DFT results

* 4H-silicon carbide, S dopant on a C site neighboring a Ga dopant on a Si site, 4H polytype, charge +1, on the Si site with 4 C at 1.89 to 1.90 Å and the C site with 4 Si at 1.89 Å, atom: Ga with 3 C at 1.94 to 1.95 Å and 1 S at 2.27 Å, part of the defect: DFT-r2SCAN Bader charge of Ga (ground state) 1.24 e
* amorphous In-Zn mixed oxide with a molar In-to-Zn ratio of 1:3, O atom (of those within 4 Å) whose 1s level changes most at an O vacancy (charge +2): LAK with a full core hole on r2SCAN geometries (remark: such values missed their lab check; a learned potential made the glass; some sites include a lasting rearrangement of the glass) scatter (1σ) of the shift of the centroid of the O K-edge absorption (over 34 sites) 0.28 eV, shift of the centroid of the O K-edge absorption (relative to the same atom without the defect, mean over the 8 sites where it's bonded to 2 In and 2 Zn) -0.03 eV, shift of the centroid of the O K-edge absorption (relative to the same atom without the defect, mean over the 14 sites where it's bonded to 1 In and 3 Zn) -0.02 eV, shift of the centroid of the O K-edge absorption (relative to the same atom without the defect, mean over the 8 sites where it's bonded to 4 Zn) -0.10 eV
* the reaction CH3CH(CH2)CH3* → CH3C(CH2)CH3* + H* on Al/Cu-terminated η2-CuAl(001) (axes b < c < a): harmonic transition-state theory on optB88-vdW//rev-vdW-DF2 (remark: the same calculation in rev-vdW-DF2 missed its lab check on barriers; the barrier may be too low, as DFT didn't follow the whole path) log10 of the forward rate constant in s⁻¹ (200 °C) 3.9, log10 of the forward rate constant in s⁻¹ (300 °C) 5.6, log10 of the forward rate constant in s⁻¹ (400 °C) 6.7, log10 of the backward rate constant in s⁻¹ (300 °C, per site at unit coverages) 6.5
* gas-phase dissociative electron attachment e⁻ + MoO2(NH2)(iPr-amd) → MoO2(NH2)⁻ + iPr-amd, iPr-amd: N,N'-diisopropylacetamidinato: r2SCAN-D4//ωB97X-D3(BJ) (remark: not checked against measurements) thermochemical threshold energy at 0 K 2.34 eV
* interfacial As dangling bond backed by three Ga, with F added, in HfO2/GaAs(110), d = 1.1 Å from interface 2 into GaAs, lower GaAs(110)/HfO2 interface: DFT-HSE06 (remark: one site in one model; the passivant also bonds to other atoms) net spin moment (charge state 0) 0.00 μB, length of the F atom's shortest bond, to As (charge state 0) 1.875 Å, intrinsic atomic orbital (IAO) charge of the F atom (charge state 0) -0.45 e
* a free-standing (100) film of 6 cation layers cut from θ (C2/m) Al2O3, indexed on a 11.8 × 2.9 × 5.6 Å cell, 2×1 cell, with 1 × (3 O replaced by 2 N) on each face per 33 Å² cell: r2SCAN+rVV10 (remark: not checked against measurements; the k-mesh can miss a band edge) electron affinity (from the bulk band edge, mean of both faces) 3.18 eV
* amorphous In-Zn mixed oxide with a molar In-to-Zn ratio of 5:1, In atom (bonded to 5 O; 3.93 Å from the defect) at an O vacancy holding two H (charge +2; as one H on metal and a hydroxyl; the missing O was bonded to 2 In and 1 Zn; nearest metals Zn at 1.9 Å, In at 2.3 Å, In at 2.5 Å, Zn at 2.7 Å and In at 3.4 Å): DFT-r2SCAN (remark: such values missed their lab check, which had only other elements; a learned potential made the glass; the sign means little, as η is near 1) quadrupole coupling C_Q of ¹¹⁵In -212 MHz, field-gradient asymmetry η 0.99
* hexagonal Ti (titanium) (P63/mmc), free-standing (10-11) nanofilm (thickness 0.67 nm), film of 6 atomic layers, two Ti-terminated surfaces cut 0.37 Å above the underlying layer, conduction along [1-210] at 300 K, site-projected using atomic spheres: DFT-r2SCAN (remark: magnetic here, unlike the bulk, perhaps spuriously; functionals differ widely on its moments; very sensitive to the Fermi level) share of the ballistic conductance (layer 1 from the top) 16.7 %, share of the ballistic conductance (layer 2 from the top) 19.4 %, share of the ballistic conductance (layer 3 from the top) 13.8 %, share of the ballistic conductance (layer 4 from the top) 13.8 %, share of the ballistic conductance (layer 5 from the top) 19.5 %, share of the ballistic conductance (layer 6 from the top) 16.8 %